DFT results

- TiSi3O8 (P3m1), -1.2% uniaxial strain along [1-100]: GGA-PBEsol strain averaged over the two transverse directions 0.414 %
- Al3As2Sb (P3m1), -1.5% strain applied along the [0001] axis: GGA-PBEsol strain averaged over the two transverse directions 0.342 %
- Gd2CuO4 (I4/mmm), -0.5% uniaxial strain along [110]: GGA-PBEsol strain averaged over the two transverse directions 0.114 %
- Re4As6S3 (R3m), +1% strain applied along the [11-20] axis: GGA-PBEsol strain averaged over the two transverse directions -0.238 %
- TiZrBa2O6 (P4/mmm), +2.4% strain applied along the [001] axis: GGA-PBEsol strain averaged over the two transverse directions -0.524 %
- NbZrCN (P4mm), -3% strain applied along the [001] axis: GGA-PBE strain averaged over the two transverse directions 0.454 %
- Ta2NbTi2C5 (R3m), -1% strain applied along the [1-100] axis: GGA-PBEsol strain averaged over the two transverse directions 0.236 %
- ordered Cd0.5Hg0.5Te (P4/mmm), +1.5% strain applied along the [001] axis: LDA strain averaged over the two transverse directions -0.347 %